Calculated properties

r2SCANh run on NaYbP2S6 in P-1 finished: lattice constant a = 6.913 angstrom, length of lattice vector b = 7.082 angstrom, lattice parameter c = 9.155 angstrom, angle between the b and c axes = 86.96 deg, lattice angle β = 88.13 deg, γ = 88.12 deg